Computed values

Within r2SCAN molecular dynamics, the recoil ejection of TiF from the surface of clean TiN(100) surface after addition of 2.8 F/nm² (COM kick to TiF along the outward normal, E_recoil = 8.526 eV, 5 Ti-N bonds to slab, group's Ti at depth 1.82 Å from topmost atom, A_cell = 0.71 nm², T = 0 K, one run) is found to have a TiF center-of-mass kinetic energy along the surface normal at 153.4 fs of 0.35 eV.